Simulation summary

FeRuPt4 (space group Cmmm, no. 65); HSEsol (remark: doubtful); energy of mixing from RuPt2 and FePt2 in the I4/mmm structure: -32.63 meV/atom